DFT results

## VTiNb$_2$Se$_8$ [#12]
DFT (LDA) results
net magnetic moment μ: 0.1 μB/atom